{"formula": "Fr2NaAmCl6", "sg": "Fm-3m", "xc": "r²SCAN+rVV10 shifted to the HSE06 gap", "E_onset (direct absorption, α = 10/μm) [eV]": 6.76, "absorption coefficient at 589 nm from direct transitions [per μm]": 0.00, "maximum theoretical PV efficiency for a 0.5-micrometer-thick absorber (direct absorption only) [%]": 1.4}
{"formula": "LiTl2CrF6", "sg": "Fm-3m", "xc": "r²SCAN+U shifted to the HSE06 gap", "E_onset (direct absorption, α = 10/μm) [eV]": 6.17, "absorption coefficient at 589 nm from direct transitions [per μm]": 0.00, "maximum theoretical PV efficiency for a 0.5-micrometer-thick absorber (direct absorption only) [%]": 0.0}